L12 NbRu₃ (-1.6% biaxial strain in the (111) plane) was studied in r2SCAN (remark: without LO-TO splitting), where its maximum zone-center phonon frequency (no LO-TO splitting) equals 222 cm⁻¹.
Within PET-OMat-S (machine-learned potential), Pb₃S₂Se in C2/c (-1.6% biaxial strain in the (001) plane) (remark: without LO-TO splitting) is found to have a maximum zone-center phonon frequency (no LO-TO splitting) of 206 cm⁻¹.
Within PBEsol, Cs₃RbS₂ in P-4m2 (remark: without LO-TO splitting) is found to have a maximum zone-center phonon frequency (no LO-TO splitting) of 176 cm⁻¹.
Within PET-OMat-S (machine-learned potential), Hf2Nb2In in I4/mmm (remark: without LO-TO splitting) is found to have a maximum zone-center phonon frequency (no LO-TO splitting) of 223 cm⁻¹.
monoclinic AlNbO₄ was studied in r2SCAN (remark: without LO-TO splitting), where its maximum zone-center phonon frequency (no LO-TO splitting) equals 942 cm⁻¹.
Fr2BaSrF6 in Fm-3m (+2% biaxial strain in the (111) plane, other dimensions held) was studied in HSE06 (remark: without LO-TO splitting), where its maximum zone-center phonon frequency (no LO-TO splitting) equals 390 cm⁻¹.
AlCdLiTe₃ in Cm was studied in PBEsol (remark: without LO-TO splitting), where its maximum zone-center phonon frequency (no LO-TO splitting) equals 354 cm⁻¹.
Within PBEsol, CoInSi in P2₁/m (remark: without LO-TO splitting) is found to have a maximum zone-center phonon frequency (no LO-TO splitting) of 408 cm⁻¹.
CaO₆SnW in P312 was studied in r²SCAN+D3(BJ)-ATM (remark: without LO-TO splitting), where its maximum zone-center phonon frequency (no LO-TO splitting) equals 785 cm⁻¹.
CoV in Pm-3m was studied in HSE06 (remark: without LO-TO splitting), where its maximum zone-center phonon frequency (no LO-TO splitting) equals 263 cm⁻¹.
Hg₃Se₂Te₂Zn in Cmm2 was studied in LDA (remark: without LO-TO splitting), where its maximum zone-center phonon frequency (no LO-TO splitting) equals 227 cm⁻¹.
Zr3S2Se4 in P-3m1 (+1% biaxial strain in the (0001) plane) was studied in GFN1-xTB (tight binding) (remark: doubtful: it relaxed to a cell whose proportions differ from the given one's by over 8%; without LO-TO splitting), where its maximum zone-center phonon frequency (no LO-TO splitting) equals 267 cm⁻¹.
Within PBEsol, ZnCd4Se5 in R3m (remark: without LO-TO splitting) is found to have a maximum zone-center phonon frequency (no LO-TO splitting) of 221 cm⁻¹.
O₂RbSc in P6₃/mmc (-2% uniaxial strain along [1-100]) was studied in CAM-B3LYP (remark: without LO-TO splitting), where its maximum zone-center phonon frequency (no LO-TO splitting) equals 633 cm⁻¹.
Within r2SCAN, Mg3SnO in Pm-3m (remark: without LO-TO splitting) is found to have a maximum zone-center phonon frequency (no LO-TO splitting) of 321 cm⁻¹.
HfPt₂Se₈Sn in P2/m (+2.4% uniaxial strain along [100], other dimensions held) was studied in MACE-MPA-0+D3(BJ) (machine-learned potential) (remark: without LO-TO splitting), where its maximum zone-center phonon frequency (no LO-TO splitting) equals 215 cm⁻¹.